r²SCAN+rVV10 gives a surface In atom (bonded to 3 As, and to N of the adsorbate; 0.2 Å below the adsorbate-free surface's top heavy atom) beside the adsorbed product of the step SiMe3(NMe2) → SiMe3* + NMe2* on bare, unpassivated (110) InAs (surface coverage 0.64 nm⁻²) (remark: the product may have lower forms) a distance from In to its nearest bonded As neighbour of 2.62 angstrom, a longest In-As bond distance of 2.72 angstrom and an In–N(ads) bond length of 2.08 angstrom.